DFT results

GGA-PBEsol gives Cu2ZnCl4 (P-42m) an elastic Debye temperature of 211.1 K.
GGA-PBEsol gives MgPdInSn (P3m1) an elastic Debye temperature of 232.0 K.